compound & system & functional & V–N(NH₃) WBI & WBI(V–O_oxo) & minimum V–water Wiberg bond order & maximum V–OH₂ Wiberg bond index \\
\hline
aqueous [VO(NH3)(H2O)4]²⁺ & octahedral, doublet & ωB97M-V/SMD//B3LYP-D4 with no outer waters & 0.43 & 2.17 & 0.17 & 0.34 \\